First-principles data

| Formula | Symmetry | Functional | Formation energy from the elements [eV atom⁻¹] |
|---|---|---|---|
| GaNBr | C2/m | r²SCAN+rVV10 | -0.41 |